CeSe₂Br₂ (C2/m, No. 12) by r2SCAN+rVV10 -> nearest-neighbour Se–Se distance 2.31 Å, nearest-neighbour Ce–Br distance 2.88 Å
palladium iridium telluride Pd₂IrTe₆ (C2/m, No. 12) by r2SCAN+rVV10 -> nearest-neighbour Ir–Te distance 2.64 Å, nearest-neighbour Pd–Te distance 2.67 Å